Compound; Space group; Case; Functional; Remark; Result; measured
BaTiSe₃; Amm2; -; MACE-MPA-0 (machine-learned potential); -; minimum optical phonon frequency ω_min at the Γ point (imaginary modes negative) 33.67 cm^-1; -
SnZrSi₂O₈; I-4m2; -; PBE; doubtful: it includes the strain energy of another functional's geometry; formation enthalpy -2.5 eV/atom; -
ScInGa2O6; R3; -; MACE-MPA-0 (machine-learned potential); -; minimum optical phonon frequency ω_min at the Γ point (imaginary modes negative) 140.9 cm^-1; -
GaAl₃As₃Sb; R3m; -; LDA; -; cell volume per atom 24 Å^3/atom; -
ZnNiBi₂; P-3m1; -; vdW-DF-C09; without LO-TO splitting; highest-frequency Γ mode without LO–TO splitting 221 cm^-1; -
HfWO₅; I4mm; -; HSE06@PBE; -; calculated minimum direct band gap 3.297 eV; -
BaCaNb₂O₆; P4/mmm; -; PBE; -; minimum optical phonon frequency ω_min at the Γ point (imaginary modes negative) -88.79 cm^-1; -
B2 ScPt; Pm-3m; -; PET-OMAD-S (machine-learned potential); -; "polycrystalline P-wave velocity 4.078 km s⁻¹; S-wave velocity of the polycrystalline material 1.882 km s⁻¹; elastic Debye temperature θD 244.0 K"; Debye temperature 227 K (CsCl type, calorimetric, extrapolated to 0 K)
MnFe2Pt2Co7; Pmm2; +1.5% shear strain between [100] and [010]; PBE; -; "⟨dNN⟩ 2.509 Å; shortest Pt nearest-neighbour distance 2.586 Å; distance from Pt to its farthest first-shell neighbor 2.773 Å"; -
zinc-blende GaN; -; +2.25% uniaxial strain parallel to [111]; Tersoff (force field); -; "elastic strain energy 5.675 meV atom⁻¹; uniaxial stress σ (positive in tension) 7.141 GPa"; -
HfTaAlC; P-6m2; -; r2SCAN; doubtful; energy relative to the P-3m1 ordering with 0% unlike pairs -25.81 meV atom⁻¹; -
RuPdSi₂; P2₁; -; PET-OMat-S (machine-learned potential); -; minimum optical phonon frequency ω_min at the Γ point (imaginary modes negative) 92.92 cm^-1; -
NaAuSe; P63/mmc; -; PBEsol; without LO-TO splitting; highest-frequency Γ mode without LO–TO splitting 147 cm^-1; -
Li₂TaNbO₆; R3; pressurized to 4 GPa; PBEsol; -; "lattice parameter a 5.080 Å; c lattice constant 13.69 Å; ρ 6.248 g/cc; ⟨dNN⟩ 1.919 Å; shortest Nb nearest-neighbour distance 1.894 Å; distance from Nb to its farthest first-shell neighbor 2.069 Å"; -
In₅GaS₆; -; sheet, at the lattice parameters of In₅GaSe₆; LDA; doubtful; E_vac − E_VBM 6.3 eV; -
La2Co2AlAs; P4mm; +1% biaxial strain in the (001) plane; PBE; -; cell volume per atom 21 Å^3/atom; -